DFT results

r2SCAN gives the neutral v(Y) defect in Y2Ir3Zn (space group R-3m, No. 166) (24-atom supercell, referenced to the pure elements) a formation energy of 2.76 eV. TPSS predicts that the neutral Si(i) defect in SnSi9 (space group I-4, No. 82) (Sn-rich limit, 30-atom supercell) (remark: doubtful: it includes the strain energy of another functional's geometry) has a formation energy of 3.53 eV. PBEsol gives a neutral Ni vacancy in NiAgIn4 (space group P4/mmm) (24-atom cell, from the pure elements) a formation energy of 0.77 eV. optB88-vdW predicts that the neutral In(Li) defect (site 2 of 2) in Li2In2SiS6 (space group Cc, No. 9) (44-atom supercell, referenced to the pure elements) (remark: doubtful: it includes the strain energy of another functional's geometry) has a formation energy of 2.51 eV. rev-vdW-DF2 gives the neutral v(Pd) defect (site 3 of 3) in La2Pd4Ga3Si (space group C222, No. 21) (30-atom supercell, referenced to the pure elements) (remark: doubtful: it includes the strain energy of another functional's geometry) a formation energy of 1.77 eV. r2SCAN+D3(BJ) gives the neutral v(Se) defect (site 7 of 7) in Hf3Ta2S3Se7 (space group P3m1, No. 156) (45-atom supercell, referenced to the pure elements) a formation energy of 3.96 eV. r2SCAN predicts that the neutral v(In) defect (site 2 of 5) in In5Ga2P6As (space group P1, No. 1) (28-atom supercell, referenced to the pure elements) has a formation energy of 4.76 eV. r2SCAN predicts that the neutral H(i) defect in Fe2Co5Ni5 (space group C2/m, No. 12) (36-atom supercell, referenced to the pure elements) has a formation energy of 0.23 eV.